Relaxed structures from a DFT study of the N vacancy at the threading edge (a-type) dislocation in GaN (P63mc)

They can include metastable forms and reference structures, such as a clean host or a free molecule. Learned potentials proposed many of the starting structures, and made any amorphous part.

The defect in the dipole's cell (Ga340N339, charge +3), relaxed in r2SCAN:
679
Lattice="27.1075 0 -0.0001 1.6682 27.6389 -0.0003 0 0 10.3674" pbc="T T T"
Ga 22.684 0.176 0.013
Ga 26.038 0.23 0.012
Ga 19.339 0.258 0.017
Ga 2.322 0.382 0.011
Ga 15.931 0.459 0.015
Ga 5.73 0.559 0.009
Ga 12.527 0.669 0.012
Ga 9.144 0.758 0.012
Ga 21.048 2.918 0.007
Ga 24.343 2.898 0.007
Ga 0.552 2.97 0.005
Ga 17.731 3.03 0.006
Ga 3.913 3.119 0
Ga 14.358 3.227 0.005
Ga 7.342 3.378 0.002
Ga 10.906 3.485 0.01
Ga 22.719 5.623 0.003
Ga 25.945 5.64 0.003
Ga 2.072 5.738 0
Ga 19.492 5.689 0.001
Ga 9.786 6.662 0.001
Ga 21.207 8.404 0.004
Ga 24.331 8.369 0.004
Ga 27.458 8.433 0.004
Ga 18.121 8.534 0.003
Ga 3.444 8.588 0.006
Ga 6.503 8.743 0.002
Ga 15.106 8.738 -0.001
Ga 22.791 11.137 0.005
Ga 25.869 11.152 0.006
Ga 1.803 11.312 0.005
Ga 19.742 11.264 0.004
Ga 4.811 11.519 0
Ga 16.751 11.489 0
Ga 24.33 13.866 0.003
Ga 21.293 13.97 0.003
Ga 27.341 14.031 0.002
Ga 18.325 14.246 0.003
Ga 3.224 14.275 0.005
Ga 6.196 14.535 0.003
Ga 15.343 14.474 0.003
Ga 12.329 14.647 -0.001
Ga 1.62 17.021 0.007
Ga 4.623 17.25 0.009
Ga 16.918 17.215 0.012
Ga 7.69 17.391 0.005
Ga 10.789 17.433 0.004
Ga 13.879 17.373 0.008
Ga 21.717 19.665 0.024
Ga 26.955 19.753 0.02
Ga 18.609 19.942 0.029
Ga 2.922 19.959 0.009
Ga 6.049 20.102 0.01
Ga 15.513 20.094 0.018
Ga 9.21 20.18 0.008
Ga 12.373 20.178 0.011
Ga 27.961 22.549 0.015
Ga 4.218 22.735 0.013
Ga 17.306 22.767 0.029
Ga 7.53 22.87 0.01
Ga 10.802 22.923 0.011
Ga 14.057 22.888 0.016
Ga 22.662 25.1 0.033
Ga 26.066 25.116 0.019
Ga 2.385 25.293 0.016
Ga 19.174 25.361 0.029
Ga 5.78 25.467 0.013
Ga 15.803 25.534 0.02
Ga 9.151 25.619 0.012
Ga 12.468 25.646 0.013
Ga 24.467 22.328 0.052
Ga 20.439 22.687 0.136
N 5.306 5.906 1.949
N 9.739 6.591 1.949
N 18.124 8.554 1.949
N 6.476 8.785 1.946
N 15.103 8.764 1.942
N 12.218 9.091 1.899
N 9.265 9.322 1.87
N 22.796 11.159 1.943
N 25.859 11.172 1.944
N 1.786 11.335 1.946
N 19.76 11.296 1.945
N 16.77 11.523 1.943
N 4.789 11.553 1.945
N 13.813 11.775 1.929
N 7.701 11.887 1.921
N 10.813 11.968 1.912
N 24.327 13.889 1.931
N 21.322 14.011 1.936
N 27.323 14.048 1.938
N 3.195 14.311 1.949
N 18.356 14.286 1.947
N 15.368 14.503 1.942
N 6.169 14.564 1.939
N 9.245 14.68 1.934
N 12.344 14.668 1.935
N 22.878 16.686 1.923
N 25.756 16.733 1.926
N 19.96 17.036 1.943
N 4.598 17.274 1.949
N 7.678 17.404 1.947
N 10.793 17.444 1.946
N 13.898 17.391 1.949
N 22.681 0.14 1.979
N 19.342 0.213 1.983
N 26.025 0.185 1.977
N 2.313 0.336 1.973
N 15.95 0.406 1.979
N 5.727 0.514 1.974
N 12.539 0.628 1.981
N 9.144 0.728 1.986
N 0.547 2.941 1.968
N 21.048 2.893 1.97
N 24.34 2.873 1.968
N 17.734 3 1.971
N 3.908 3.085 1.97
N 14.361 3.192 1.974
N 7.344 3.311 1.968
N 10.907 3.449 1.988
N 22.717 5.615 1.96
N 25.944 5.632 1.96
N 2.068 5.733 1.96
N 19.49 5.683 1.961
N 16.246 5.829 1.962
N 12.96 6.063 1.966
N 21.209 8.416 1.95
N 24.329 8.377 1.951
N 27.452 8.443 1.951
N 3.437 8.602 1.952
N 1.587 17.052 1.953
N 16.948 17.244 1.954
N 21.844 19.75 1.952
N 26.832 19.761 1.965
N 2.888 19.964 1.953
N 18.665 19.961 1.968
N 6.034 20.1 1.956
N 15.542 20.101 1.964
N 9.208 20.177 1.956
N 12.383 20.178 1.959
N 24.362 22.217 2.026
N 20.757 22.494 2.004
N 27.919 22.497 1.983
N 4.201 22.702 1.972
N 17.381 22.726 1.987
N 7.523 22.848 1.968
N 10.805 22.906 1.969
N 14.079 22.867 1.974
N 22.654 25.052 2
N 26.041 25.053 1.989
N 2.367 25.242 1.978
N 19.227 25.27 1.988
N 5.77 25.426 1.973
N 15.829 25.489 1.982
N 9.146 25.589 1.976
N 12.477 25.616 1.978
Ga 22.69 2.003 2.602
Ga 26.01 2.041 2.601
Ga 19.369 2.078 2.603
Ga 2.258 2.175 2.602
Ga 5.642 2.331 2.614
Ga 16.003 2.259 2.603
Ga 12.586 2.489 2.605
Ga 9.152 2.606 2.614
Ga 21.086 4.742 2.598
Ga 24.334 4.72 2.598
Ga 0.477 4.783 2.599
Ga 17.827 4.849 2.596
Ga 3.721 4.915 2.605
Ga 14.529 5.038 2.592
Ga 11.123 5.325 2.595
Ga 19.619 7.521 2.598
Ga 22.756 7.452 2.598
Ga 25.91 7.468 2.598
Ga 1.942 7.568 2.601
Ga 5.034 7.731 2.61
Ga 16.528 7.665 2.596
Ga 13.508 7.872 2.591
Ga 8.108 7.999 2.631
Ga 10.672 8.243 2.555
Ga 21.237 10.241 2.598
Ga 24.331 10.198 2.598
Ga 27.424 10.267 2.599
Ga 3.363 10.437 2.598
Ga 18.189 10.389 2.595
Ga 15.196 10.607 2.589
Ga 6.374 10.653 2.591
Ga 12.248 10.893 2.581
Ga 9.281 11.057 2.57
Ga 22.79 12.958 2.599
Ga 25.869 12.971 2.6
Ga 19.751 13.114 2.596
Ga 1.793 13.154 2.596
Ga 4.776 13.396 2.592
Ga 16.781 13.361 2.593
Ga 13.802 13.594 2.589
Ga 7.738 13.683 2.591
Ga 10.794 13.757 2.588
Ga 24.332 15.647 2.601
Ga 21.28 15.796 2.588
Ga 27.36 15.833 2.593
Ga 3.19 16.145 2.601
Ga 18.361 16.119 2.601
Ga 15.367 16.33 2.598
Ga 6.183 16.382 2.596
Ga 9.248 16.494 2.594
Ga 12.329 16.48 2.595
Ga 1.492 18.878 2.601
Ga 20.058 18.857 2.6
Ga 4.526 19.099 2.599
Ga 17.027 19.07 2.61
Ga 7.648 19.229 2.597
Ga 13.93 19.215 2.601
Ga 10.793 19.268 2.597
Ga 22.433 21.537 2.618
Ga 26.297 21.552 2.633
Ga 2.597 21.776 2.606
Ga 5.911 21.927 2.6
Ga 15.671 21.928 2.613
Ga 9.179 22.008 2.599
Ga 12.424 22.009 2.603
Ga 24.357 24.161 2.609
Ga 27.818 24.349 2.602
Ga 20.886 24.373 2.634
Ga 4.122 24.534 2.604
Ga 17.461 24.57 2.618
Ga 7.495 24.685 2.602
Ga 10.813 24.746 2.603
Ga 14.116 24.71 2.607
Ga 22.671 26.947 2.609
Ga 26.03 26.936 2.605
Ga 2.321 27.088 2.604
Ga 19.269 27.134 2.613
Ga 5.725 27.26 2.606
Ga 15.863 27.341 2.608
Ga 9.144 27.439 2.605
Ga 12.489 27.474 2.604
Ga 6.81 4.982 2.719
Ga 22.802 18.356 2.69
Ga 25.854 18.395 2.709
Ga 18.953 21.76 2.653
N 6.966 5.114 4.54
N 19.627 7.516 4.541
N 22.759 7.454 4.543
N 25.91 7.471 4.544
N 1.94 7.565 4.544
N 16.545 7.65 4.536
N 5.026 7.716 4.541
N 13.539 7.845 4.524
N 8.097 7.888 4.541
N 10.709 8.223 4.467
N 21.235 10.237 4.537
N 24.332 10.201 4.538
N 27.43 10.264 4.538
N 3.369 10.42 4.537
N 18.184 10.373 4.535
N 6.381 10.618 4.535
N 15.193 10.584 4.531
N 12.25 10.879 4.507
N 9.288 11.054 4.482
N 22.785 12.966 4.532
N 25.878 12.978 4.534
N 1.806 13.14 4.533
N 19.739 13.103 4.531
N 16.769 13.341 4.535
N 4.789 13.375 4.537
N 13.793 13.581 4.527
N 7.751 13.668 4.521
N 10.791 13.747 4.516
N 24.338 15.669 4.513
N 21.277 15.804 4.511
N 27.365 15.839 4.52
N 3.194 16.129 4.544
N 18.358 16.103 4.544
N 15.363 16.318 4.54
N 6.191 16.369 4.536
N 9.251 16.487 4.533
N 12.326 16.473 4.534
N 20.058 18.844 4.528
N 1.486 18.866 4.534
N 4.528 19.091 4.545
N 7.649 19.227 4.545
N 13.935 19.213 4.549
N 10.796 19.268 4.546
N 22.69 2.015 4.564
N 19.37 2.09 4.565
N 26.01 2.062 4.561
N 2.258 2.205 4.561
N 16.007 2.278 4.565
N 5.656 2.377 4.57
N 12.586 2.515 4.575
N 9.145 2.637 4.585
N 21.089 4.749 4.554
N 24.334 4.73 4.553
N 0.476 4.798 4.552
N 3.73 4.937 4.553
N 17.835 4.856 4.553
N 14.545 5.045 4.553
N 11.151 5.327 4.566
N 22.9 18.451 4.551
N 25.746 18.487 4.572
N 17.034 19.065 4.555
N 22.416 21.492 4.588
N 26.277 21.518 4.6
N 2.575 21.774 4.572
N 19.009 21.771 4.605
N 5.901 21.938 4.561
N 15.697 21.937 4.572
N 9.179 22.02 4.558
N 12.434 22.019 4.561
N 24.354 24.179 4.58
N 20.886 24.366 4.594
N 27.811 24.373 4.569
N 4.114 24.559 4.566
N 17.476 24.585 4.579
N 7.494 24.709 4.565
N 14.124 24.727 4.571
N 10.818 24.764 4.565
N 22.667 26.954 4.578
N 26.031 26.954 4.573
N 2.32 27.118 4.566
N 19.271 27.148 4.576
N 5.725 27.293 4.566
N 15.865 27.363 4.573
N 9.145 27.468 4.572
N 12.489 27.496 4.573
Ga 9.286 9.294 5.138
Ga 22.685 0.179 5.199
Ga 26.038 0.231 5.196
Ga 19.335 0.257 5.199
Ga 2.323 0.382 5.194
Ga 15.938 0.45 5.198
Ga 5.731 0.558 5.192
Ga 12.53 0.665 5.195
Ga 9.145 0.757 5.195
Ga 21.048 2.918 5.191
Ga 24.344 2.899 5.19
Ga 0.552 2.97 5.189
Ga 17.731 3.029 5.19
Ga 3.914 3.119 5.184
Ga 14.359 3.224 5.189
Ga 7.342 3.378 5.185
Ga 10.907 3.484 5.194
Ga 22.719 5.623 5.187
Ga 25.945 5.64 5.187
Ga 2.072 5.738 5.183
Ga 19.492 5.689 5.185
Ga 16.251 5.834 5.18
Ga 5.342 5.903 5.17
Ga 12.981 6.074 5.176
Ga 9.786 6.662 5.185
Ga 21.207 8.404 5.188
Ga 24.331 8.368 5.188
Ga 27.458 8.431 5.188
Ga 18.121 8.534 5.186
Ga 3.446 8.585 5.189
Ga 6.504 8.742 5.186
Ga 15.106 8.737 5.183
Ga 12.217 9.068 5.161
Ga 22.79 11.135 5.191
Ga 25.869 11.148 5.191
Ga 1.809 11.303 5.19
Ga 19.742 11.264 5.188
Ga 4.813 11.517 5.184
Ga 16.75 11.488 5.184
Ga 13.797 11.75 5.177
Ga 7.727 11.854 5.177
Ga 10.809 11.944 5.171
Ga 24.33 13.854 5.199
Ga 21.29 13.969 5.19
Ga 27.361 14.002 5.194
Ga 18.322 14.242 5.189
Ga 3.23 14.271 5.189
Ga 6.199 14.535 5.186
Ga 15.343 14.473 5.186
Ga 12.33 14.647 5.182
Ga 9.253 14.662 5.181
Ga 22.837 16.591 5.184
Ga 25.812 16.628 5.211
Ga 1.635 17.014 5.202
Ga 19.915 16.99 5.202
Ga 4.631 17.249 5.194
Ga 16.918 17.214 5.197
Ga 7.693 17.391 5.189
Ga 10.791 17.433 5.188
Ga 13.881 17.374 5.192
Ga 21.607 19.758 5.184
Ga 27.048 19.777 5.208
Ga 18.618 19.939 5.209
Ga 2.94 19.954 5.199
Ga 6.056 20.102 5.193
Ga 15.52 20.096 5.2
Ga 9.213 20.18 5.191
Ga 12.377 20.178 5.194
Ga 24.417 22.355 5.237
Ga 20.765 22.547 5.236
Ga 27.963 22.565 5.213
Ga 4.219 22.736 5.199
Ga 17.366 22.758 5.214
Ga 7.531 22.871 5.194
Ga 10.806 22.923 5.195
Ga 14.071 22.886 5.2
Ga 22.649 25.114 5.215
Ga 26.066 25.118 5.206
Ga 2.386 25.296 5.2
Ga 19.207 25.32 5.213
Ga 5.78 25.467 5.197
Ga 15.815 25.526 5.203
Ga 9.152 25.618 5.195
Ga 12.472 25.644 5.197
Ga 24.31 19.257 5.459
N 22.717 5.615 7.144
N 25.944 5.632 7.143
N 2.069 5.732 7.143
N 19.49 5.682 7.144
N 16.245 5.828 7.146
N 5.308 5.905 7.132
N 12.96 6.063 7.149
N 9.738 6.591 7.132
N 21.209 8.414 7.134
N 24.33 8.376 7.134
N 27.453 8.441 7.135
N 3.439 8.599 7.136
N 18.122 8.55 7.132
N 6.478 8.783 7.13
N 15.102 8.762 7.125
N 12.218 9.091 7.082
N 9.265 9.321 7.054
N 22.795 11.155 7.127
N 25.861 11.168 7.128
N 1.793 11.325 7.13
N 19.754 11.285 7.127
N 4.792 11.549 7.128
N 16.767 11.519 7.127
N 13.811 11.774 7.112
N 7.703 11.885 7.104
N 10.813 11.967 7.095
N 24.328 13.885 7.121
N 21.302 13.985 7.12
N 27.343 14.027 7.127
N 3.203 14.304 7.132
N 18.348 14.279 7.132
N 15.364 14.501 7.126
N 6.173 14.562 7.123
N 9.246 14.679 7.118
N 12.343 14.667 7.118
N 22.831 16.582 7.074
N 25.809 16.651 7.11
N 1.608 17.047 7.143
N 19.942 17.032 7.146
N 16.936 17.243 7.138
N 4.612 17.271 7.134
N 7.684 17.403 7.13
N 10.793 17.444 7.13
N 13.893 17.391 7.133
N 21.604 19.751 7.101
N 27.05 19.769 7.126
N 2.948 19.963 7.139
N 18.605 19.96 7.15
N 6.056 20.103 7.139
N 15.52 20.103 7.146
N 9.213 20.179 7.139
N 12.378 20.18 7.141
N 22.682 0.144 7.164
N 19.343 0.217 7.166
N 26.028 0.191 7.16
N 2.315 0.34 7.157
N 15.951 0.406 7.163
N 5.728 0.515 7.157
N 12.54 0.628 7.165
N 9.145 0.729 7.17
N 0.548 2.942 7.152
N 21.048 2.894 7.153
N 24.34 2.875 7.152
N 17.733 3.001 7.155
N 3.909 3.086 7.153
N 14.361 3.192 7.157
N 7.345 3.311 7.152
N 10.907 3.449 7.172
N 24.387 22.283 7.172
N 20.802 22.489 7.215
N 27.951 22.521 7.166
N 4.213 22.708 7.154
N 17.384 22.731 7.17
N 7.527 22.851 7.151
N 10.807 22.907 7.152
N 14.079 22.869 7.157
N 22.655 25.066 7.186
N 26.05 25.068 7.175
N 2.372 25.25 7.161
N 19.231 25.268 7.178
N 5.773 25.429 7.156
N 15.83 25.49 7.166
N 9.147 25.591 7.159
N 12.477 25.618 7.162
N 24.295 19.34 7.295
Ga 10.672 8.242 7.739
Ga 22.716 18.328 7.694
Ga 25.887 18.411 7.744
Ga 22.488 21.464 7.723
Ga 22.689 2.005 7.786
Ga 26.011 2.044 7.785
Ga 19.369 2.079 7.786
Ga 2.259 2.177 7.786
Ga 5.643 2.332 7.797
Ga 16.004 2.258 7.785
Ga 12.586 2.489 7.788
Ga 9.152 2.606 7.798
Ga 21.086 4.742 7.781
Ga 24.334 4.72 7.782
Ga 0.478 4.784 7.783
Ga 17.826 4.849 7.78
Ga 3.721 4.915 7.789
Ga 14.528 5.037 7.776
Ga 11.123 5.324 7.779
Ga 19.619 7.52 7.781
Ga 22.756 7.452 7.782
Ga 25.91 7.467 7.782
Ga 1.943 7.567 7.785
Ga 5.036 7.729 7.794
Ga 16.527 7.663 7.78
Ga 13.507 7.871 7.775
Ga 8.109 7.997 7.815
Ga 21.236 10.239 7.781
Ga 24.331 10.198 7.782
Ga 27.426 10.265 7.783
Ga 3.367 10.431 7.783
Ga 18.185 10.383 7.78
Ga 15.194 10.605 7.773
Ga 6.376 10.651 7.775
Ga 12.248 10.891 7.764
Ga 9.282 11.056 7.754
Ga 22.788 12.958 7.781
Ga 25.873 12.971 7.783
Ga 1.803 13.143 7.784
Ga 19.74 13.1 7.781
Ga 4.781 13.393 7.776
Ga 16.775 13.358 7.777
Ga 13.8 13.592 7.773
Ga 7.741 13.681 7.775
Ga 10.794 13.756 7.772
Ga 24.331 15.659 7.793
Ga 21.263 15.77 7.789
Ga 27.379 15.818 7.797
Ga 3.202 16.14 7.782
Ga 18.349 16.115 7.783
Ga 15.36 16.328 7.781
Ga 6.191 16.378 7.781
Ga 9.25 16.493 7.777
Ga 12.327 16.479 7.779
Ga 1.539 18.886 7.806
Ga 20.015 18.879 7.804
Ga 4.555 19.098 7.786
Ga 17.003 19.073 7.792
Ga 7.659 19.229 7.781
Ga 13.92 19.216 7.785
Ga 10.794 19.268 7.781
Ga 26.352 21.525 7.77
Ga 2.615 21.771 7.784
Ga 18.981 21.767 7.773
Ga 5.918 21.928 7.782
Ga 15.674 21.929 7.785
Ga 9.182 22.009 7.782
Ga 12.425 22.01 7.784
Ga 24.361 24.17 7.793
Ga 20.889 24.348 7.79
Ga 27.824 24.36 7.792
Ga 4.125 24.538 7.788
Ga 17.465 24.571 7.793
Ga 7.496 24.687 7.786
Ga 10.814 24.747 7.786
Ga 14.117 24.711 7.789
Ga 22.669 26.948 7.793
Ga 26.033 26.943 7.789
Ga 2.324 27.093 7.788
Ga 19.271 27.132 7.785
Ga 5.726 27.262 7.789
Ga 15.863 27.342 7.789
Ga 9.145 27.44 7.789
Ga 12.489 27.474 7.787
Ga 6.811 4.982 7.903
Ga 24.19 19.648 9.363
N 22.823 18.358 9.613
N 22.971 21.166 9.648
N 22.688 2.013 9.748
N 19.371 2.09 9.749
N 26.011 2.062 9.746
N 2.258 2.205 9.745
N 16.007 2.283 9.748
N 21.09 4.749 9.737
N 24.334 4.729 9.737
N 0.476 4.798 9.736
N 3.73 4.938 9.737
N 17.836 4.857 9.737
N 14.545 5.046 9.737
N 6.965 5.114 9.724
N 11.151 5.328 9.749
N 19.627 7.516 9.725
N 22.759 7.454 9.727
N 25.91 7.471 9.728
N 1.94 7.566 9.728
N 16.545 7.65 9.72
N 5.024 7.718 9.725
N 13.539 7.846 9.708
N 8.097 7.889 9.725
N 10.708 8.224 9.651
N 21.235 10.237 9.721
N 24.333 10.201 9.722
N 27.429 10.265 9.722
N 3.365 10.425 9.723
N 18.184 10.372 9.72
N 6.38 10.619 9.719
N 15.193 10.585 9.715
N 12.249 10.88 9.691
N 9.287 11.054 9.665
N 22.787 12.965 9.715
N 25.876 12.979 9.716
N 19.737 13.099 9.719
N 1.794 13.154 9.722
N 16.77 13.343 9.721
N 4.785 13.377 9.722
N 13.793 13.581 9.711
N 7.748 13.668 9.706
N 10.79 13.747 9.7
N 24.335 15.674 9.712
N 21.282 15.792 9.72
N 27.322 15.875 9.729
N 3.183 16.132 9.727
N 18.358 16.108 9.726
N 15.362 16.318 9.725
N 6.187 16.37 9.721
N 9.248 16.487 9.717
N 12.325 16.472 9.718
N 25.696 18.55 9.675
N 4.519 19.093 9.735
N 17.029 19.067 9.743
N 7.646 19.227 9.731
N 13.93 19.212 9.735
N 10.793 19.268 9.731
N 5.901 21.938 9.745
N 15.673 21.934 9.75
N 9.177 22.019 9.742
N 12.427 22.018 9.744
N 7.494 24.709 9.749
N 10.816 24.764 9.749
N 5.726 27.293 9.75
N 5.656 2.378 9.754
N 12.585 2.518 9.758
N 9.144 2.638 9.769
N 1.458 18.879 9.755
N 20.065 18.887 9.758
N 26.297 21.524 9.757
N 2.582 21.778 9.751
N 18.941 21.773 9.756
N 24.362 24.171 9.78
N 20.885 24.361 9.769
N 27.813 24.37 9.759
N 4.115 24.56 9.751
N 17.465 24.59 9.763
N 14.12 24.728 9.754
N 22.664 26.943 9.764
N 26.032 26.955 9.757
N 2.32 27.118 9.75
N 19.27 27.163 9.753
N 15.863 27.368 9.756
N 9.144 27.468 9.756
N 12.488 27.497 9.756
Ga 12.217 9.068 10.345
Ga 9.285 9.294 10.322
Ga 16.251 5.835 10.364
Ga 5.341 5.904 10.353
Ga 12.98 6.075 10.36
Ga 13.797 11.75 10.361
Ga 7.726 11.854 10.361
Ga 10.808 11.944 10.355
Ga 9.251 14.662 10.365
Ga 22.848 16.643 10.352
Ga 25.756 16.752 10.354
Ga 19.924 16.996 10.364
